According to r²SCAN+rVV10 with HSE06 band edges, the interface between Mo(110) and MgWO₄(1̄11) has an n-type Schottky barrier height of 0.99 eV.

At the r²SCAN with hybrid band edges level, a-Hf₀.₉Er₀.₁O₁.₉₅/GaN (remark: a learned potential made the glass; this method failed a lab check: barrier for electrons; 4f levels left out) shows a conduction-band edge of Hf₀.₉Er₀.₁O₁.₉₅ above that of GaN of 1.823 eV.

At the r²SCAN+rVV10 with HSE06 band edges level, W(111) [Pm3̄n] on top of hexagonal MoTe₂(0001) (remark: this method failed a lab check: a barrier's change between two metals on one substrate) shows an n-type Schottky barrier height of 0.52 eV and a p-type Schottky barrier height of 0.69 eV.

At the r²SCAN with HSE06 band edges level, a film of La₅Si₃ on Si(111), with Sn segregation (remark: this method failed its lab check) shows an n-type Schottky barrier height of 0.43 eV and a p-type Schottky barrier height of 0.69 eV.

At the r²SCAN with HSE06 band edges level, a film of Fe₃Sn on 4H-SiC(0001) (remark: this method failed its lab check) shows an n-type Schottky barrier height of 1.13 eV and a p-type Schottky barrier height of 2.00 eV.

At the r²SCAN with HSE06 band edges level, a film of MoPt₂Si₃ on Ge(110) (remark: this method failed its lab check) shows an n-type Schottky barrier height of 0.70 eV and a p-type Schottky barrier height of -0.05 eV.

According to r²SCAN+rVV10 with HSE06 band edges, cubic Ni(111) on top of rhombohedral Ga₂O₃(0001) (remark: this method failed a lab check: a barrier's change between two metals on one substrate) has an n-type Schottky barrier height of 1.62 eV and a p-type Schottky barrier height of 3.01 eV. Experiment gives Ni on Ga2O3 (β) a Schottky barrier for electrons of 1.3 eV (Si-doped layer, ideality factor 1.07, J-V).

According to r²SCAN+rVV10 with HSE06 band edges, Ag(111)/1L GaSe (remark: this method failed a lab check: a barrier's change between two contacts, against spectra) has an n-type Schottky barrier height of 0.596 eV and a p-type Schottky barrier height of 2.392 eV.

At the r²SCAN+rVV10 with HSE06 band edges level, monoclinic Nb₂Se₃(101̄) on top of tetragonal AgGaSe₂(110) (remark: this method failed a lab check: a barrier's change between two metals on one substrate) shows an n-type Schottky barrier height of 0.17 eV and a p-type Schottky barrier height of 1.21 eV.

At the r²SCAN with HSE06 band edges level, a film of TaSi₂ on AlGaSb₂(110) (remark: this method failed a lab check: a barrier's change between two contacts on one III–V crystal; this method failed a lab check: a barrier's change between two nitrides or other such compounds on Si or Ge) shows an n-type Schottky barrier height of 0.36 eV and a p-type Schottky barrier height of 0.49 eV.

At the r²SCAN+rVV10 with HSE06 band edges level, the interface between W(110) and YAlO₃(001) shows an n-type Schottky barrier height of 3.20 eV.

According to r²SCAN+rVV10 with HSE06 band edges, orthorhombic CrB(010) on top of cubic GaAs(100) (remark: this method failed a lab check: a barrier's change between two metals on one substrate) has an n-type Schottky barrier height of 1.03 eV and a p-type Schottky barrier height of 0.27 eV.